Q: What does r²SCAN give for Zn2(BO3)(OH) (space group P21) (remark: signs depend on the cell's orientation)?
A: The second-order NLO tensor element d23 is 0.85 pm/V, the second-order NLO tensor element d14 is 0.74 pm/V, the second-order NLO tensor element d16 is 0.35 pm/V and the second-order NLO tensor element d22 is -0.26 pm/V.

Q: What does r²SCAN give for Ba3CrO6 (space group Cmc2_1) (remark: signs depend on the cell's orientation)?
A: The second-order NLO tensor element d33 is -38.8 pm/V, the second-order NLO tensor element d31 is 19.2 pm/V and the second-order NLO tensor element d32 is 2.21 pm/V.

Task: estimate the r²SCAN result for Sr3La4O9 (space group R3) (remark: signs depend on the cell's orientation).
Answer: second-order NLO tensor element d11 -3.11 pm/V, second-order NLO tensor element d33 1.16 pm/V, second-order NLO tensor element d22 -0.36 pm/V and second-order NLO tensor element d31 -0.30 pm/V

Q: What does r²SCAN give for CoSi3P3 (space group P2_1) (remark: signs depend on the cell's orientation)?
A: The second-order NLO tensor element d22 is 52.3 pm/V, the second-order NLO tensor element d14 is 22.4 pm/V, the second-order NLO tensor element d23 is -3.30 pm/V and the second-order NLO tensor element d16 is -2.73 pm/V.

Task: estimate the r²SCAN result for SrGaPO (space group P6_3mc) (remark: signs depend on the cell's orientation).
Answer: second-order NLO tensor element d33 -5.87 pm/V and second-order NLO tensor element d31 -1.14 pm/V

Task: estimate the r²SCAN result for Ba3Ge6O9N4 (space group P3) (remark: signs depend on the cell's orientation).
Answer: second-order NLO tensor element d11 0.62 pm/V, second-order NLO tensor element d22 -0.52 pm/V, second-order NLO tensor element d33 -0.49 pm/V and second-order NLO tensor element d31 -0.22 pm/V

Task: estimate the r²SCAN result for Ba3SrCa2W2O12 (space group P1) (remark: signs depend on the cell's orientation).
Answer: second-order NLO tensor element d11 -0.14 pm/V, second-order NLO tensor element d13 -0.10 pm/V, second-order NLO tensor element d23 0.09 pm/V and second-order NLO tensor element d14 0.05 pm/V

Q: What does r²SCAN give for ZrTiSnO6 (space group P4_2nm) (remark: signs depend on the cell's orientation)?
A: The second-order NLO tensor element d31 is 2.89 pm/V and the second-order NLO tensor element d33 is 1.35 pm/V.